Computed values

With r2SCAN, we obtain for the (001) surface of Zn3Ti2O7 (Cmc21) a specific surface energy of 1.25 J m⁻².
With r2SCAN, we obtain for the (010) surface of Li2BeSiS4 (Pc) a specific surface energy of 0.34 J m⁻².
Calculations on the (0001) surface of Sb2TeSe2 (R3m) with r²SCAN+rVV10 yield a specific surface energy of 0.18 J m⁻².
Calculations on a (221)-oriented surface of AlPtY4 (F-43m) with r2SCAN yield a specific surface energy of 1.26 J m⁻².
Calculations on a (110)-oriented surface of MgLaSrSbO6 (Pc) with r2SCAN yield a specific surface energy of 1.48 J m⁻².
With r²SCAN+rVV10, we obtain for a (001)-oriented surface of CdMg2O3 (I4/mmm) a specific surface energy of 0.93 J m⁻².
With r2SCAN, we obtain for a (100)-oriented surface of SnOs (P2_13) a specific surface energy of 1.29 J m⁻².
Calculations on the (10-2) surface of SrLaZnRuO6 (P21) with r2SCAN yield a specific surface energy of 1.22 J m⁻².
Calculations on a (113)-oriented surface of CrVB2 (Amm2) (spin-paired calculation) with r2SCAN yield a specific surface energy of 3.71 J m⁻².
Calculations on a (100)-oriented surface of BaCuO4 (P-1) with r²SCAN+U yield a specific surface energy of 0.40 J m⁻².
With r2SCAN, we obtain for a (100)-oriented surface of rock-salt HoS a specific surface energy of 0.67 J m⁻².
With r2SCAN, we obtain for a (301)-oriented surface of RhCr8 (I4/mmm) a specific surface energy of 2.42 J m⁻².